Compound & Symmetry & Method & V/N [Å³/atom] \\
\hline
Ga3PtBa & I4mm, #107 & TM & 21.2 \\